First-principles data

fragmentation of an isolated ZnCl₂(OH₂) molecule into ZnCl₂⁻ and H₂O upon electron attachment
functional: CCSD(T)//ωB97X-D3(BJ)
remark: not checked against measurements
thermodynamic energy threshold E_thr at 0 K: -0.45 eV